DFT results

hybrid DFT (HSE06) gives trigonal Ce2HfO6 (space group P-3m1) a theoretical min. direct gap of 3.327 eV. DFT (PBEsol) gives monoclinic NbSiC2 (space group Pm) (under biaxial strain of +3.6% in the (001) plane, other dimensions fixed) an electronic DOS in a window of about ±0.4 eV centered on the Fermi energy of 0.338 states/eV per atom, a strain-induced change in total energy of 37.72 meV per atom and a direction-averaged in-plane stress σip (positive for tension) of 13.94 GPa.